Relaxed structures from a DFT study of Cl substituting for Sc at the coincidence interface of Al3Sc(111) with Si-terminated 3C-SiC(111)

They can include metastable forms and reference structures, such as a clean host or a free molecule. Learned potentials proposed many of the starting structures, and made any amorphous part.

A periodic cell (Al72C52ClSc23Si52), relaxed in r2SCAN with the first 42 atoms held:
200
Lattice="11.5584 0 0 -5.7792 10.0099 0 -5.7792 3.3366 24.418" pbc="T T T"
Si -1.353 5.386 20.948
Si -3.546 7.731 20.938
Si -0.467 8.432 20.938
Si -5.741 10.021 20.948
Si -2.613 10.748 20.938
Si 0.468 11.504 20.948
Si 0.934 3.042 20.951
Si 4.047 3.822 20.981
Si -4.425 4.646 20.951
Si 1.764 6.127 20.981
Si -6.657 6.952 20.981
Si 2.645 9.213 20.951
Si -7.988 12.307 20.989
C -3.136 5.917 21.523
C -0.034 6.62 21.521
C -5.331 8.262 21.521
C -2.209 8.97 21.458
C 0.899 9.693 21.523
C -4.389 11.3 21.523
C -1.26 12.028 21.521
C -0.912 3.6 21.637
C 2.263 4.311 21.634
C -6.189 5.163 21.634
C 3.079 7.427 21.634
C -7.508 10.533 21.637
C -9.764 12.778 21.637
Sc -5.177 3.928 23.545
Al -2.055 3.921 23.535
Sc 0.688 4.052 23.545
Al -0.542 6.639 23.52
Al -5.061 8.692 23.52
Sc -7.916 8.92 23.545
Al -6.658 11.362 23.535
Al -9.471 11.628 23.535
Al -1.023 11.58 23.52
Al 3.391 4.073 23.639
Al -6.547 6.259 23.639
Al -3.393 6.317 23.55
Al 2.309 6.569 23.639
Al 0.681 9.271 23.55
Al -3.914 11.323 23.55
Sc -2.209 8.97 23.655
Al -0.747 1.419 1.535
Al 2.143 1.413 1.467
Al 5.042 1.483 1.46
Al 7.858 1.469 1.535
Sc 0.724 3.884 1.473
Al -2.181 4.002 1.536
Al 3.622 3.964 1.524
Sc 6.509 4.044 1.472
Al -0.761 6.435 1.459
Al 2.098 6.423 1.524
Al -3.619 6.507 1.467
Al 4.989 6.513 1.523
Al -5.13 8.983 1.458
Sc -2.209 8.97 1.501
Al 0.628 8.982 1.468
Sc 3.478 8.973 1.472
Sc 3.582 2.286 3.833
Sc 0.665 7.295 3.832
Sc 6.462 7.318 3.831
Al 0.687 2.28 3.864
Al 6.464 2.307 3.875
Sc 9.349 2.297 3.864
Al -0.759 4.79 3.875
Al 2.134 4.789 3.872
Al 5.018 4.813 3.873
Al 7.916 4.814 3.862
Al -2.209 7.294 3.865
Al 3.556 7.3 3.873
Al -3.66 9.809 3.866
Al -0.758 9.807 3.865
Al 2.107 9.807 3.865
Al 5.003 9.803 3.875
Al -0.764 3.141 6.241
Al 2.127 3.136 6.224
Al 5.015 3.119 6.231
Al 7.894 3.127 6.238
Al 0.668 5.638 6.228
Al 6.452 5.633 6.225
Al -3.66 8.142 6.225
Al -0.77 8.13 6.221
Al 2.127 8.13 6.224
Al 5.022 8.143 6.227
Al -2.203 10.638 6.223
Al 3.576 10.631 6.238
Sc -2.229 5.638 6.266
Sc 3.568 5.633 6.268
Sc 0.685 10.621 6.266
Sc -5.088 10.652 6.266
Al 5.03 1.431 8.618
Al 2.166 1.502 8.629
Sc 6.415 3.923 8.577
Sc 0.663 4.022 8.577
Al 3.573 3.952 8.617
Al -3.711 6.483 8.629
Al -0.803 6.468 8.619
Al 2.109 6.469 8.618
Al 5.021 6.478 8.617
Al 0.692 8.914 8.63
Al -5.082 9.001 8.618
Sc -2.212 8.97 8.573
Sc 3.626 8.954 8.577
Al 7.955 1.427 8.662
Al -0.761 1.525 8.661
Al -2.269 3.937 8.662
Al 6.548 2.128 10.893
Al 0.772 2.444 10.948
Al -3.835 4.807 10.949
Al -0.958 4.804 10.892
Al 2.172 4.836 10.938
Al 4.954 4.824 10.94
Al 3.574 7.238 10.938
Al 2.205 9.647 10.947
Al -6.446 9.967 10.892
Sc 3.717 2.285 11.022
Sc 0.594 7.177 11.022
Al -2.346 7.301 10.959
Sc -5.168 7.436 11.021
Al -0.701 9.686 10.96
Al -3.588 9.919 10.96
Cl -2.213 2.297 11.594
Si 0.887 3.004 13.42
Si 4.015 3.864 13.405
Si -4.37 4.624 13.42
Si -1.291 5.354 13.407
Si 1.816 6.133 13.404
Si 4.88 6.902 13.405
Si -3.462 7.647 13.405
Si -0.437 8.547 13.405
Si 2.635 9.273 13.419
Si -5.799 9.983 13.407
Si -2.728 10.716 13.405
Si 0.463 11.573 13.408
Si -2.209 2.298 13.696
C 4.427 2.04 13.977
C 2.227 4.339 14.036
C 5.364 5.118 14.037
C 0.03 6.688 13.976
C 3.12 7.444 14.036
C -5.305 8.172 13.976
C 7.58 2.824 14.111
C -0.867 3.567 14.11
C -3.047 5.883 14.079
C -2.209 8.97 14.054
C 0.883 9.788 14.078
C -7.559 10.511 14.109
C -4.463 11.24 14.079
Si 2.232 4.353 15.94
Si 5.35 5.115 15.94
Si 0.024 6.683 15.918
Si 3.13 7.434 15.94
Si -5.306 8.18 15.918
Si -2.209 8.97 15.945
Si -1.345 12.048 15.919
Si -4 2.813 15.995
Si -0.866 3.591 15.994
Si -3.076 5.885 15.958
Si 0.897 9.762 15.958
Si -7.539 10.497 15.994
Si -4.447 11.265 15.958
C 2.669 2.557 16.542
C 3.57 5.634 16.547
C -4.872 6.391 16.542
C -1.751 7.177 16.54
C 1.357 7.953 16.542
C -7.082 8.7 16.55
C -3.991 9.471 16.54
C -0.884 10.263 16.54
C 5.773 3.316 16.551
C -2.655 4.09 16.583
C 0.462 4.885 16.55
C 2.24 11.024 16.583
C -6.212 11.797 16.583
Si 2.684 2.555 18.449
Si -4.878 6.405 18.449
Si -1.765 7.176 18.44
Si 1.348 7.941 18.449
Si -3.985 9.483 18.44
Si -0.876 10.252 18.44
Si 5.783 3.308 18.456
Si -2.657 4.089 18.469
Si 0.451 4.881 18.455
Si 3.571 5.634 18.456
Si -7.08 8.712 18.455
Si 2.243 11.023 18.469
Si -6.212 11.799 18.469
C -3.552 7.685 19.029
C -0.424 8.45 19.029
C -2.651 10.777 19.029
C 0.895 3.088 19.059
C 4.017 3.842 19.073
C -4.445 4.589 19.06
C -1.337 5.372 19.051
C 1.796 6.144 19.073
C -6.659 6.916 19.073
C 2.704 9.224 19.059
C -5.761 10.014 19.051
C 0.472 11.525 19.051
C -7.988 12.307 19.091

A periodic cell (Al72C52ClSc23Si52), relaxed in r2SCAN with the first 42 atoms held:
200
Lattice="11.5584 0 0 -5.7792 10.0099 0 -5.7792 3.3366 24.418" pbc="T T T"
Si -1.353 5.386 20.948
Si -3.546 7.731 20.938
Si -0.467 8.432 20.938
Si -5.741 10.021 20.948
Si -2.613 10.748 20.938
Si 0.468 11.504 20.948
Si 0.934 3.042 20.951
Si 4.047 3.822 20.981
Si -4.425 4.646 20.951
Si 1.764 6.127 20.981
Si -6.657 6.952 20.981
Si 2.645 9.213 20.951
Si -7.988 12.307 20.989
C -3.136 5.917 21.523
C -0.034 6.62 21.521
C -5.331 8.262 21.521
C -2.209 8.97 21.458
C 0.899 9.693 21.523
C -4.389 11.3 21.523
C -1.26 12.028 21.521
C -0.912 3.6 21.637
C 2.263 4.311 21.634
C -6.189 5.163 21.634
C 3.079 7.427 21.634
C -7.508 10.533 21.637
C -9.764 12.778 21.637
Sc -5.177 3.928 23.545
Al -2.055 3.921 23.535
Sc 0.688 4.052 23.545
Al -0.542 6.639 23.52
Al -5.061 8.692 23.52
Sc -7.916 8.92 23.545
Al -6.658 11.362 23.535
Al -9.471 11.628 23.535
Al -1.023 11.58 23.52
Al 3.391 4.073 23.639
Al -6.547 6.259 23.639
Al -3.393 6.317 23.55
Al 2.309 6.569 23.639
Al 0.681 9.271 23.55
Al -3.914 11.323 23.55
Sc -2.209 8.97 23.655
Al 5.012 1.463 1.445
Al -0.79 6.419 1.45
Al -5.159 8.957 1.441
Sc 3.444 8.951 1.448
Al -0.773 1.398 1.514
Al 2.115 1.391 1.45
Al 7.825 1.448 1.514
Sc 0.697 3.864 1.46
Al 3.595 3.941 1.505
Al -2.208 3.987 1.518
Sc 6.483 4.025 1.456
Al 2.066 6.404 1.505
Al -3.648 6.49 1.457
Al 4.962 6.494 1.513
Sc -2.238 8.95 1.487
Al 0.595 8.959 1.45
Al 0.632 2.242 3.835
Sc 3.524 2.244 3.804
Al 6.405 2.266 3.842
Sc 9.292 2.259 3.806
Al 2.073 4.746 3.835
Al -0.818 4.755 3.843
Al 4.967 4.772 3.837
Al 7.856 4.777 3.835
Al -2.266 7.262 3.845
Sc 0.607 7.258 3.812
Al 3.501 7.263 3.832
Sc 6.41 7.28 3.817
Al -3.715 9.767 3.842
Al -0.819 9.766 3.843
Al 2.046 9.769 3.825
Al 4.949 9.761 3.833
Al -0.844 3.089 6.165
Al 2.041 3.075 6.192
Al 4.92 3.063 6.193
Al 7.811 3.075 6.168
Sc -2.318 5.596 6.223
Al 0.572 5.578 6.191
Sc 3.47 5.566 6.183
Al 6.359 5.568 6.193
Al -3.744 8.083 6.22
Al -0.854 8.069 6.213
Al 2.046 8.073 6.17
Al 4.938 8.072 6.179
Sc -5.17 10.579 6.223
Al -2.294 10.58 6.203
Sc 0.595 10.56 6.232
Al 3.498 10.585 6.154
Al -0.835 1.433 8.507
Al 7.807 1.357 8.521
Sc 6.333 3.828 8.544
Al -2.353 3.908 8.505
Al 1.955 6.4 8.503
Al 4.902 6.405 8.504
Sc 3.516 8.953 8.47
Al 2.021 1.416 8.619
Al 4.902 1.364 8.594
Sc 0.54 3.948 8.553
Al 3.442 3.896 8.559
Al -0.935 6.409 8.624
Sc -2.315 8.909 8.557
Al 0.586 8.858 8.644
Al -3.845 6.396 8.672
Al -5.189 8.87 8.685
Al 3.253 7.24 10.618
Sc -2.31 2.222 10.719
Al 4.891 4.57 10.842
Al 6.405 2.036 10.917
Al -3.856 4.649 10.943
Al -1.073 4.733 10.93
Al 2.061 4.803 10.893
Al -6.481 9.925 10.89
Sc 3.507 2.214 10.984
Al 0.55 2.409 10.99
Al -2.63 7.272 10.966
Al -0.836 9.635 10.964
Al 2.191 9.63 10.987
Al -3.745 9.802 10.976
Sc 0.441 7.111 11.089
Cl 5.358 6.933 11.611
Si -2.162 2.325 13.41
Si 0.927 3.038 13.44
Si 4.057 3.879 13.426
Si -4.34 4.631 13.438
Si -1.24 5.38 13.42
Si 1.869 6.143 13.403
Si -3.448 7.692 13.425
Si -0.414 8.583 13.427
Si 2.699 9.305 13.436
Si -2.686 10.743 13.432
Si 0.509 11.62 13.435
Si -5.774 9.991 13.451
Si 4.984 6.939 13.751
C 4.466 2.066 14.013
C 2.277 4.361 14.048
C 0.08 6.728 13.967
C 3.19 7.453 14.043
C 7.606 2.858 14.104
C -0.814 3.605 14.094
C 5.402 5.14 14.097
C -3.014 5.906 14.069
C -5.248 8.212 14.107
C -2.18 8.998 14.086
C 0.924 9.816 14.072
C -7.517 10.525 14.111
C -4.432 11.263 14.088
Si 0.055 6.7 15.918
Si -1.315 12.067 15.942
Si -3.956 2.831 15.97
Si -0.844 3.602 15.963
Si 2.26 4.372 15.954
Si 5.384 5.113 15.996
Si -3.049 5.899 15.958
Si 3.157 7.454 15.973
Si -5.262 8.226 16.001
Si -2.179 8.993 15.967
Si 0.93 9.788 15.959
Si -7.515 10.532 15.976
Si -4.423 11.291 15.972
C -1.725 7.193 16.543
C 1.382 7.972 16.545
C 2.693 2.577 16.558
C 5.805 3.324 16.573
C -2.626 4.107 16.577
C 0.487 4.904 16.551
C 3.596 5.649 16.573
C -4.84 6.407 16.574
C -7.061 8.726 16.58
C -3.953 9.506 16.579
C -0.854 10.28 16.554
C 2.267 11.044 16.58
C -6.189 11.818 16.582
Si -1.749 7.183 18.442
Si -0.856 10.262 18.447
Si 2.699 2.568 18.458
Si 5.803 3.314 18.467
Si -2.639 4.097 18.462
Si 0.464 4.891 18.453
Si 3.584 5.644 18.473
Si -4.858 6.412 18.468
Si 1.363 7.952 18.454
Si -7.07 8.728 18.47
Si -3.963 9.504 18.462
Si 2.26 11.036 18.465
Si -6.199 11.813 18.466
C -3.536 7.695 19.037
C -0.41 8.457 19.032
C -2.632 10.79 19.041
C 0.906 3.099 19.063
C 4.031 3.85 19.082
C -4.428 4.594 19.067
C -1.324 5.379 19.052
C 1.806 6.153 19.079
C -6.646 6.925 19.083
C 2.714 9.235 19.066
C -5.748 10.027 19.058
C 0.488 11.531 19.057
C -7.975 12.316 19.091

A slab (Al72C52ClSc23Si52, net moment 2 μB), relaxed in r2SCAN with the first 42 atoms held:
200
Lattice="11.5584 0 0 -5.7792 10.0099 0 0 0 35.03" pbc="T T F"
Si 0.038 0.011 13.966
Si 3.166 0.738 13.956
Si 6.247 1.494 13.966
Si 9.35 2.297 14.007
Si 0.934 3.042 13.97
Si 4.047 3.822 13.999
Si 7.133 4.646 13.97
Si -1.353 5.386 13.966
Si 1.764 6.127 13.999
Si 4.901 6.952 13.999
Si -3.546 7.731 13.956
Si -0.467 8.432 13.956
Si 2.645 9.213 13.97
C 1.39 1.29 14.541
C 4.519 2.018 14.539
C -3.136 5.917 14.541
C -0.034 6.62 14.539
C 6.227 8.263 14.539
C -2.209 8.97 14.476
C 0.899 9.693 14.541
C 9.83 0.523 14.655
C 7.574 2.768 14.655
C -0.912 3.6 14.655
C 2.263 4.312 14.652
C 5.369 5.163 14.652
C 3.079 7.427 14.652
Al 4.756 1.57 16.538
Al -0.542 6.639 16.538
Al 6.497 8.692 16.538
Al 1.865 1.313 16.568
Al 10.68 1.352 16.554
Al 7.867 1.618 16.554
Al -2.055 3.921 16.554
Sc 6.381 3.928 16.563
Sc 0.688 4.052 16.563
Al -3.393 6.317 16.568
Sc 3.642 8.921 16.563
Al 0.681 9.271 16.568
Al 3.391 4.073 16.657
Al 5.011 6.259 16.657
Al 2.309 6.569 16.657
Sc -2.209 8.97 16.673
Cl 9.362 2.293 4.434
Si 3.126 0.758 6.496
Si 6.242 1.523 6.496
Si 9.353 2.296 6.505
Si 0.904 3.073 6.503
Si 4.009 3.841 6.5
Si 7.131 4.598 6.5
Si -1.323 5.373 6.499
Si 1.789 6.154 6.5
Si 4.909 6.91 6.5
Si -3.544 7.684 6.498
Si -0.435 8.454 6.5
Si 2.685 9.229 6.497
Si -5.763 9.999 6.5
C 9.794 0.516 7.08
C 1.347 1.279 7.074
C 4.46 2.046 7.072
C 7.59 2.799 7.079
C -0.887 3.572 7.079
C 2.233 4.361 7.082
C 5.353 5.113 7.079
C -3.101 5.889 7.077
C 0.01 6.661 7.078
C 3.133 7.431 7.076
C 6.236 8.202 7.075
C -2.212 8.973 7.071
C 0.903 9.734 7.074
Si 9.798 0.5 8.982
Si 1.347 1.278 8.977
Si 4.459 2.041 8.975
Si 7.572 2.804 8.982
Si -0.877 3.585 8.982
Si 2.235 4.358 8.982
Si 5.349 5.116 8.98
Si -3.103 5.889 8.979
Si 0.011 6.663 8.978
Si 3.132 7.428 8.979
Si 6.239 8.202 8.977
Si -2.21 8.972 8.972
Si 0.906 9.736 8.977
C 4.908 0.243 9.569
C 8.023 1.008 9.585
C -0.432 1.792 9.585
C 2.68 2.564 9.582
C 5.794 3.317 9.582
C 8.898 4.089 9.585
C 0.454 4.868 9.583
C 3.573 5.633 9.59
C 6.675 6.4 9.583
C -1.769 7.173 9.571
C 1.357 7.939 9.582
C 4.464 8.716 9.582
C -3.988 9.49 9.57
Si 4.91 0.235 11.464
Si 8.024 1.012 11.478
Si -0.434 1.792 11.478
Si 2.688 2.557 11.478
Si 5.795 3.309 11.479
Si 8.9 4.088 11.478
Si 0.446 4.87 11.48
Si 3.571 5.634 11.489
Si 6.677 6.408 11.479
Si -1.775 7.174 11.465
Si 1.348 7.936 11.479
Si 4.471 8.721 11.479
Si -3.982 9.493 11.464
C 0.017 0.01 12.07
C 3.135 0.768 12.054
C 6.256 1.513 12.07
C 9.35 2.297 12.103
C 0.894 3.084 12.084
C 4.023 3.842 12.098
C 7.117 4.591 12.084
C -1.341 5.369 12.071
C 1.793 6.138 12.098
C 4.896 6.922 12.098
C -3.556 7.69 12.054
C -0.425 8.444 12.054
C 2.701 9.226 12.084
Al 0.627 2.307 18.893
Sc 3.476 2.299 18.897
Al 6.431 2.309 18.888
Sc 9.351 2.298 18.924
Al 7.925 4.747 18.894
Al -0.738 4.821 18.887
Sc 6.508 7.219 18.896
Sc 0.731 7.385 18.896
Al 2.163 9.848 18.893
Al 5.023 9.772 18.888
Al 2.081 4.808 18.964
Al 5.034 4.756 18.964
Al -2.153 7.301 18.951
Al 3.601 7.339 18.964
Al -3.681 9.759 18.951
Al -0.787 9.853 18.951
Sc -2.194 5.626 21.25
Sc 0.67 0.623 21.25
Al 3.559 0.627 21.294
Sc 6.465 0.644 21.25
Al 9.355 0.621 21.28
Al -0.756 3.138 21.281
Al 2.107 3.135 21.282
Al 5.007 3.128 21.289
Al 7.9 3.133 21.28
Al 0.686 5.647 21.291
Sc 3.574 5.634 21.279
Al 6.47 5.613 21.281
Al -3.64 8.126 21.293
Al 5.028 8.129 21.291
Al -0.756 8.151 21.295
Al 2.143 8.153 21.282
Al -0.766 1.463 23.631
Al 2.12 1.46 23.645
Al 5.022 1.465 23.644
Al 7.911 1.469 23.631
Al -2.201 3.962 23.631
Al 3.573 3.962 23.649
Al -3.643 6.463 23.645
Al -0.76 6.465 23.643
Al 5.024 6.469 23.649
Al -5.097 8.973 23.644
Al 0.687 8.98 23.644
Sc 0.689 3.966 23.657
Sc 6.463 3.969 23.657
Al 2.127 6.473 23.65
Sc -2.205 8.972 23.678
Sc 3.573 8.968 23.658
Al 0.683 2.327 26.044
Sc 3.576 2.283 25.956
Al 6.468 2.327 26.041
Sc 9.354 2.298 25.983
Al -0.737 4.784 26.039
Al 7.887 4.784 26.042
Sc 0.673 7.31 25.957
Sc 6.478 7.311 25.956
Al 2.156 9.793 26.043
Al 4.994 9.795 26.041
Al 2.16 4.816 26.134
Al 4.992 4.818 26.133
Al -2.204 7.331 26.064
Al 3.574 7.271 26.135
Al -3.626 9.792 26.064
Al -0.784 9.793 26.065
Sc 0.677 0.634 28.346
Sc 6.473 0.636 28.347
Sc -2.203 5.625 28.345
Al 2.069 3.14 28.375
Al 5.082 3.142 28.37
Al 0.664 5.573 28.371
Al 6.492 5.58 28.372
Al 2.167 8.189 28.372
Al 4.982 8.188 28.372
Al 9.355 0.603 28.528
Al -0.734 3.145 28.527
Al 7.887 3.148 28.525
Al 3.574 0.642 28.554
Al -3.657 8.131 28.552
Al -0.749 8.134 28.555

A slab (Al72C52ClSc23Si52, net moment 1 μB), relaxed in r2SCAN with the first 42 atoms held:
200
Lattice="11.5584 0 0 -5.7792 10.0099 0 0 0 35.03" pbc="T T F"
Si 0.038 0.011 13.966
Si 3.166 0.738 13.956
Si 6.247 1.494 13.966
Si 9.35 2.297 14.007
Si 0.934 3.042 13.97
Si 4.047 3.822 13.999
Si 7.133 4.646 13.97
Si -1.353 5.386 13.966
Si 1.764 6.127 13.999
Si 4.901 6.952 13.999
Si -3.546 7.731 13.956
Si -0.467 8.432 13.956
Si 2.645 9.213 13.97
C 1.39 1.29 14.541
C 4.519 2.018 14.539
C -3.136 5.917 14.541
C -0.034 6.62 14.539
C 6.227 8.263 14.539
C -2.209 8.97 14.476
C 0.899 9.693 14.541
C 9.83 0.523 14.655
C 7.574 2.768 14.655
C -0.912 3.6 14.655
C 2.263 4.312 14.652
C 5.369 5.163 14.652
C 3.079 7.427 14.652
Al 4.756 1.57 16.538
Al -0.542 6.639 16.538
Al 6.497 8.692 16.538
Al 1.865 1.313 16.568
Al 10.68 1.352 16.554
Al 7.867 1.618 16.554
Al -2.055 3.921 16.554
Sc 6.381 3.928 16.563
Sc 0.688 4.052 16.563
Al -3.393 6.317 16.568
Sc 3.642 8.921 16.563
Al 0.681 9.271 16.568
Al 3.391 4.073 16.657
Al 5.011 6.259 16.657
Al 2.309 6.569 16.657
Sc -2.209 8.97 16.673
Si 3.124 0.758 6.498
Si 6.238 1.525 6.497
Si 9.356 2.296 6.506
Si 0.902 3.071 6.503
Si 4.009 3.841 6.501
Si 7.128 4.599 6.502
Si -1.32 5.377 6.503
Si 1.788 6.153 6.501
Si 4.908 6.91 6.501
Si -3.543 7.683 6.499
Si -0.434 8.456 6.501
Si 2.686 9.226 6.498
Si -5.762 9.995 6.501
C 9.798 0.501 7.078
C 1.346 1.277 7.077
C 4.457 2.045 7.073
C 7.576 2.803 7.077
C -0.875 3.586 7.082
C 2.233 4.359 7.08
C 5.351 5.114 7.08
C -3.101 5.888 7.077
C 0.011 6.665 7.079
C 3.132 7.429 7.077
C 6.238 8.199 7.076
C -2.212 8.973 7.072
C 0.904 9.736 7.073
Si 9.798 0.502 8.98
Si 1.347 1.278 8.979
Si 4.459 2.041 8.976
Si 7.572 2.804 8.979
Si -0.878 3.586 8.982
Si 2.235 4.358 8.983
Si 5.348 5.115 8.982
Si -3.103 5.889 8.979
Si 0.012 6.664 8.98
Si 3.133 7.429 8.981
Si 6.239 8.201 8.978
Si -2.21 8.972 8.973
Si 0.906 9.736 8.976
C 4.908 0.243 9.569
C 8.023 1.009 9.582
C -0.432 1.793 9.583
C 2.68 2.564 9.582
C 5.793 3.318 9.584
C 8.898 4.089 9.583
C 0.455 4.87 9.586
C 3.573 5.633 9.59
C 6.675 6.399 9.584
C -1.769 7.172 9.572
C 1.357 7.94 9.583
C 4.465 8.714 9.584
C -3.988 9.489 9.571
Si 4.91 0.235 11.464
Si 8.024 1.012 11.477
Si -0.434 1.792 11.477
Si 2.688 2.557 11.479
Si 5.795 3.31 11.48
Si 8.9 4.087 11.478
Si 0.447 4.87 11.481
Si 3.571 5.634 11.489
Si 6.677 6.408 11.48
Si -1.775 7.174 11.465
Si 1.348 7.937 11.479
Si 4.471 8.721 11.48
Si -3.982 9.493 11.465
C 0.017 0.01 12.07
C 3.135 0.768 12.054
C 6.256 1.513 12.07
C 9.35 2.297 12.102
C 0.894 3.084 12.084
C 4.023 3.842 12.098
C 7.117 4.591 12.084
C -1.341 5.369 12.071
C 1.793 6.138 12.099
C 4.896 6.921 12.099
C -3.556 7.689 12.055
C -0.426 8.444 12.054
C 2.701 9.226 12.084
Al 0.628 2.308 18.893
Sc 3.477 2.301 18.9
Al 6.432 2.309 18.888
Sc 9.351 2.298 18.927
Al 7.925 4.747 18.895
Al -0.737 4.821 18.888
Sc 6.508 7.217 18.894
Al -2.153 7.3 18.949
Sc 0.73 7.384 18.894
Al -3.681 9.761 18.948
Al 2.163 9.849 18.89
Al 5.023 9.772 18.885
Al -0.787 9.854 18.948
Al 2.081 4.807 18.965
Al 5.034 4.755 18.964
Al 3.601 7.339 18.964
Sc 0.669 0.625 21.248
Sc 6.466 0.645 21.248
Al 3.559 0.628 21.29
Al 9.355 0.622 21.277
Al -0.755 3.139 21.288
Al 2.108 3.135 21.288
Al 5.006 3.127 21.297
Al 7.9 3.133 21.287
Sc -2.194 5.625 21.251
Al 0.687 5.645 21.291
Sc 3.574 5.63 21.282
Al 6.469 5.61 21.282
Al -3.641 8.126 21.287
Al 5.028 8.126 21.286
Al -0.756 8.151 21.288
Al 2.143 8.151 21.277
Al -0.768 1.465 23.642
Al 2.125 1.461 23.646
Al 5.018 1.465 23.645
Al 7.913 1.472 23.642
Al -2.201 3.96 23.64
Al -3.646 6.464 23.639
Al -0.757 6.466 23.637
Al 2.131 6.476 23.646
Al 5.02 6.472 23.645
Al -5.1 8.979 23.634
Al 0.69 8.986 23.634
Sc 3.573 8.968 23.639
Sc 0.698 3.97 23.669
Al 3.573 3.961 23.67
Sc 6.454 3.973 23.669
Sc -2.205 8.97 23.661
Sc 0.678 7.315 25.939
Sc 6.475 7.316 25.939
Al 0.678 2.301 26.015
Sc 3.577 2.273 25.996
Al 6.474 2.301 26.012
Sc 9.355 2.304 26.028
Al -0.744 4.794 26.027
Al 7.896 4.795 26.03
Al -2.203 7.34 26.05
Al -3.628 9.788 26.043
Al -0.78 9.787 26.044
Al 2.163 9.786 26.028
Al 4.988 9.787 26.026
Al 3.575 7.276 26.107
Al 2.164 4.813 26.179
Al 4.991 4.813 26.179
Sc 0.68 0.626 28.321
Sc 6.472 0.627 28.322
Sc -2.201 5.623 28.333
Al 0.608 5.618 28.322
Al 6.553 5.625 28.324
Al 2.064 3.13 28.436
Al 5.089 3.13 28.434
Al 2.171 8.183 28.36
Al 4.98 8.181 28.36
Al 3.575 0.581 28.477
Al 9.355 0.584 28.539
Al -0.706 3.145 28.546
Al 7.86 3.149 28.546
Al -3.646 8.13 28.531
Al -0.755 8.132 28.532
Cl 3.581 4.006 30.03
